At the GGA-PBE level, zincblende gallium monophosphide (F-43m) shows a formation energy of -0.41 eV/atom. In the lab, it shows a formation enthalpy of -103.8 kJ/mol (from red phosphorus).